DFT results

HSE06 predicts that Ca₂N₃PSnTi (space group Pm, monoclinic) has a computed band gap of 0.87 eV.
HSE06 predicts that InMg₄Pd₃ (space group P4/mmm, tetragonal) has a density of states within about 0.2 eV of the Fermi level of 0.276 states/eV per atom.